Simulation summary

With MACE-MPA-0 (machine-learned potential), we obtain for orthorhombic ordered Sr2Si0.5Ge0.5O4 [F222, No. 22] a bulk modulus B0 of 82 GPa.
Calculations on tetragonal Ca2HFCl2 [P-4m2, No. 115] with rVV10 yield a bulk modulus B0 of 54 GPa.
Calculations on tetragonal Mg4CuZn [I422, No. 97] with PET-MAD-S 1.6 (machine-learned potential) yield a bulk modulus B0 of 53 GPa.
Calculations on monoclinic BaVAs2O8 [C2/m, No. 12] with PBEsol yield a bulk modulus B0 of 58 GPa.
Calculations on orthorhombic Sc3Hf4Zr4 [Immm, No. 71] with PET-OMat-S (machine-learned potential) yield a bulk modulus B0 of 73 GPa.
Calculations on triclinic Co2Pt3NiCuAu [P-1, No. 2] with EAM (force field) yield a bulk modulus B0 of 205 GPa.
Calculations on Ag2Se3STa2O14 [Pm] with MACE-MPA-0+D3(BJ) (machine-learned potential) yield a bulk modulus B0 of 36 GPa.
With PBEsol, we obtain for BeO2 [Pa-3] a bulk modulus B0 of 214 GPa.
With PBEsol, we obtain for triclinic Li5CuO4 [P-1, No. 2] a bulk modulus B0 of 79 GPa.
Calculations on monoclinic Cs2BaCd2Te4 [C2/m, No. 12] with PBEsol yield a bulk modulus B0 of 17 GPa.
With r2SCAN, we obtain for orthorhombic LiAgCuTaTe4 [P222, No. 16] a bulk modulus B0 of 17 GPa.
With PBEsol, we obtain for monoclinic LaScO3 [P21/m, No. 11] a bulk modulus B0 of 103 GPa.
With EAM (force field), we obtain for monoclinic Co2Pt2Ni3 [C2/m, No. 12] a bulk modulus B0 of 203 GPa.
Calculations on monoclinic Mg2SnZnO4 [Pm, No. 6] with MACE-MPA-0 (machine-learned potential) yield a bulk modulus B0 of 73 GPa.
Calculations on orthorhombic Cd4OSe3 [Pmn21, No. 31] with SevenNet-l3i5+D3(BJ) (machine-learned potential) yield a bulk modulus B0 of 59 GPa.
With PBEsol, we obtain for rhombohedral Cs5AuAs2 [R-3m, No. 166] a bulk modulus B0 of 17 GPa.
Calculations on tetragonal ordered Mg0.2Zn0.8Zr [P4/mmm, No. 123] with PBEsol yield a bulk modulus B0 of 104 GPa.
With PET-OMat-S (machine-learned potential), we obtain for tetragonal WMo8 [I4/mmm, No. 139] a bulk modulus B0 of 252 GPa.
Calculations on orthorhombic ordered Ba0.75Sr0.25O [Cmmm, No. 65] with r2SCAN yield a bulk modulus B0 of 79 GPa.
Calculations on hexagonal ScPtNiGa [P-6m2, No. 187] with PBEsol yield a bulk modulus B0 of 149 GPa.
With HSE06, we obtain for orthorhombic Sc3GaO [Pmmm, No. 47] a bulk modulus B0 of 100 GPa.
Calculations on cubic NaBa2O6At [Fm-3m, No. 225] with PET-MAD-S 1.6+D3(BJ) (machine-learned potential) yield a bulk modulus B0 of 86 GPa.
Calculations on MgScCu4 [F-43m] with PBEsol yield a bulk modulus B0 of 116 GPa.
Calculations on hexagonal Zr6VGa2 [P-62m, No. 189] with PBEsol yield a bulk modulus B0 of 111 GPa.
Calculations on Ba2YS3 [P-3m1] with PET-OMAD-S (machine-learned potential) yield a bulk modulus B0 of 61 GPa.
Calculations on SrMgAg [P4/nmm] with PET-OMat-S (machine-learned potential) yield a bulk modulus B0 of 27 GPa.
Calculations on ZrTi2V6Mn3 [Immm] with MACE-MPA-0 (machine-learned potential) yield a bulk modulus B0 of 168 GPa.
With SevenNet-l3i5 (machine-learned potential), we obtain for monoclinic Sr4NbSb3O14 [Cm, No. 8] a bulk modulus B0 of 119 GPa.
Calculations on Zr3N2 [Immm] with PET-OMat-S (machine-learned potential) yield a bulk modulus B0 of 174 GPa.
With PET-OMat-S (machine-learned potential), we obtain for trigonal NiCu5Al4 [P3m1, No. 156] a bulk modulus B0 of 111 GPa.
With rVV10, we obtain for monoclinic ordered HfSnS2.5Se1.5 [Pm, No. 6] a bulk modulus B0 of 35 GPa.
Calculations on orthorhombic TiW5PtAl [Pmm2, No. 25] with PBEsol yield a bulk modulus B0 of 267 GPa.